We ran ωB97X-D3(BJ) on gaseous ZrCl3(NEtMe) (name: trichloro(ethylmethylamido)zirconium) and found that its net Hirshfeld charge on the Zr atom is 0.62 e, its minimum Hirshfeld atomic charge q(Cl) is -0.22 e, its highest Hirshfeld charge on any Cl atom is -0.19 e and its q_Hirshfeld(NEtMe) is 0.00 e.

We ran rev-vdW-DF2 on dissociation of adsorbed cyclo[C(C(CH2)2)CHCHC(CH3)CHCH] into cyclo[C(C(CH2)2)CCHC(CH3)CHCH]* and H* on Ru(10-15) and found that its stretched C-H bond length in the TS geometry (bond breaking) is 1.50 Å, its modulus of the imaginary harmonic frequency of the transition structure on a rigid slab is 820 cm^-1, its Bader charge on the adsorbate in the transition state (net) is -1.04 e and its ZPE correction to E_a,fwd is -0.15 eV.

When Ir–Cl bond breaking in IrCl* to yield Ir* and Cl* on Si-terminated IrSi(011) (crystal axes b < a < c) is calculated with harmonic transition-state theory on RPBE//rev-vdW-DF2, the 200 °C forward rate constant, log10(k/s⁻¹) is 8.4, the 300 °C forward rate constant, log10(k/s⁻¹) is 9.1, the 400 °C forward rate constant, log10(k/s⁻¹) is 9.5 and the log10 of the reverse rate constant in s⁻¹ at 300 °C, per site at unit coverages is 9.3.

When MoO2Cl2 adsorbed on a full inhibitor layer of aniline (bound by aniline + OH* → C6H6N* + H2O; 2.7 per nm²), less one molecule per cell, on amorphous TiO2 surface with an OH density of 4.1 nm⁻² (surface cell area 1.46 nm²) is calculated with transition-state theory on r²SCAN+rVV10 (remark: not checked against measurements; one patch of a glass that a learned potential made; with estimated vibrations), the Arrhenius activation energy of molecular desorption at 400 °C is 1.43 eV, the log10 of the frequency factor for molecular desorption in s⁻¹ at 400 °C is 17.9, the log10 of the molecular desorption rate constant in s⁻¹ at 250 °C is 4.1, the log10 of the molecular desorption rate constant in s⁻¹ at 400 °C is 7.2 and the log10 of the molecular desorption rate constant in s⁻¹ at 550 °C is 9.1.

We ran PBEsol on r²SCAN+rVV10 geometries on a shorted metal-insulator-metal capacitor with CoSi2(110) electrodes and a wurtzite AlN(0001) dielectric (8 cation layers thick, fluorite-structure CoSi2 strained to match the film, single domain with abrupt interfaces) (remark: the same calculation in HSE06 missed its lab check) and found that its electron injection barrier at the electrode from which the polarization points away is 1.36 eV, its E_C − E_F at the interface that the polarisation points towards is 2.38 eV, its hole Schottky barrier height with polarization pointing away from the interface is 2.89 eV and its p-type Schottky barrier with polarisation pointing towards the interface is 1.87 eV.

We ran r²SCAN+rVV10 on a Hf atom (in C8H22HfN3; bonded to 3 N, and to 2 O of the surface) of the adsorbed product of the step O-Hf(NEt2)3* + NH3 → O-Hf(NH2)(NEt2)2* + HNEt2 (earlier: Hf(NEt2)4 binds at O-H and loses NEt2 as HNEt2) on α-cristobalite SiO2(101) with 4.9 single silanols per nm² (coverage 0.61 per nm²) (remark: the product may have lower forms) and found that its shortest Hf–N bond is 2.01 Å, its longest Hf-N bond distance is 2.10 Å, its smallest r(Hf–O) to a substrate atom is 1.98 Å, its maximum Hf–O bond distance to the substrate is 2.51 Å and its vertical offset Δz from the highest non-H atom of the pre-adsorption surface is 1.4 Å.

We ran rev-vdW-DF2 on an ordered monolayer of the alkyne C12H5F17 (R-C≡CH → RCC* + ½ H2, R = 1H,1H,2H,2H-perfluorodecyl) on pristine Mo(110) (surface density 3.58 molecules per nm², 1 in each cell) (remark: not checked against measurements) and found that its monolayer formation energy per molecule from the uncoated substrate and the vapor (negative values favorable) is -4.11 eV, its ΔE_rxn per unit area (vs uncoated surface + gas, negative if exothermic) is -14.7 eV/nm² and its bare-substrate work function is 4.86 eV.

We ran scalar-relativistic r²SCAN on a single gas-phase pair of neutral Na and Hg atoms (lowest-lying state found, taken as positive with the positive pole at Hg) and found that its μ at 1.2 Å separation is -3.80 D, its μ at 1.3 Å separation is -4.02 D, its μ at 1.4 Å separation is 0.53 D, its μ at 1.5 Å separation is 0.84 D, its μ at 1.6 Å separation is 0.99 D and its μ at 1.8 Å separation is 0.94 D.

We ran CCSD(T)//ωB97X-D3(BJ) on the gas-phase dissociative ionization e⁻ + GeH2(OMe)2 → GeH(OMe)2 + H⁺ + 2 e⁻ (remark: not checked against measurements) and found that its thermochemical onset at 0 K is 17.19 eV.

When a substitutional Ni dopant (Ni_Si) in Si (charge -1, spin 1/2, about Cs symmetry, nucleus: Si with 1 Ni at 2.24 Å and 3 Si at 2.30 to 2.38 Å, 2.24 Å from the atom with the most spin) is calculated with r²SCAN on HSE06 geometries (remark: not the lowest state that a search found; the ground state is unsure; the isotropic part lacks core polarization), the ²⁹Si isotropic hyperfine coupling constant is 10.8 MHz and the ²⁹Si anisotropic hyperfine parameter b (with A∥ = a + 2b) is 0.85 MHz.

When a bilayer of α-In2Se3-type Ga2Se3 (fourfold side down) midway between AbBcA BcCaB and AbBcA CaAbC stacking (stacking order: bottom → top, anions: uppercase) is calculated with optB86b-vdW (remark: not checked against measurements; rough, as the gap is nearly or fully closed; sensitive to the choice of valence shells), the energy relative to AbBcA BcCaB stacking is 21.67 meV per unit cell and the van der Waals gap (distance between facing atomic planes) is 3.283 Å.

We ran r²SCAN+rVV10 on the reaction B2H6(g) → BH3* + BH3(g) (dissociative adsorption; one BH3 stays on the C atom) at the two atoms of one dimer (bare Si and bare C) on otherwise hydrogen-covered silicon (001)-(2×1) surface (2.36 nm² supercell) (remark: the saddle covers only part of the step) and found that its difference in zero-point energy between the transition state and the adsorbed state is -0.02 eV and its ΔE_ZPE of the TS with respect to the separated reactants is 0.00 eV.